Ra₂SrCaBr₈ (space group C2/m, no. 12), uniaxial [010] strain of +3%; DFT-r2SCAN; distance from strontium to the furthest atom in its first coordination sphere: 3.339 Å
ordered Sr₀.₅Ca₀.₅O₂ (space group C2, no. 5), +1.5% (001) biaxial strain; DFT-r2SCAN; distance from strontium to the furthest atom in its first coordination sphere: 2.554 Å; out-of-plane strain normal to (001): -1.376 %
Sr₂TaNO₃ (space group Cmcm, no. 63), -1.2% (010) biaxial strain; DFT-r2SCAN; distance from strontium to the furthest atom in its first coordination sphere: 2.833 Å; out-of-plane strain normal to (010): 0.916 %
SrZn₂O₃ (space group Immm, no. 71); DFT-PBEsol; distance from strontium to the furthest atom in its first coordination sphere: 2.693 Å
SrAl₂O₄ (space group C2, no. 5), -0.75% (010) biaxial strain; DFT-r2SCAN; distance from strontium to the furthest atom in its first coordination sphere: 2.678 Å; out-of-plane strain normal to (010): 0.654 %
Sr₂AgAuO₄ (space group C2/m, no. 12), +0.5% (100) biaxial strain; DFT-HSE06; distance from strontium to the furthest atom in its first coordination sphere: 2.604 Å; out-of-plane strain normal to (100): -0.395 %
SrO₃ (space group Aea2, no. 41), at 15 GPa; DFT-r2SCAN; distance from strontium to the furthest atom in its first coordination sphere: 3.288 Å; volume strain εV: -15.25 %
SrCaAu₂Zn (space group Imm2, no. 44), uniaxial [001] strain of -1%; DFT-r2SCAN; distance from strontium to the furthest atom in its first coordination sphere: 3.938 Å; ⟨ε⊥⟩: 0.277 %
BaSrPdAg (space group Amm2, no. 38), -1% (001) biaxial strain; DFT-r2SCAN; distance from strontium to the furthest atom in its first coordination sphere: 3.583 Å; out-of-plane strain normal to (001): 1.020 %